## Re1 S1 Se1 [P-3m1, trigonal]
PBE+D3(BJ) results
remark: doubtful
lattice parameter c: 12.54 Å

## dipotassium sodium hexafluoroaluminate [Fm-3m, cubic]
HSE03 results
theoretical VBM–CBM gap: 9.10 eV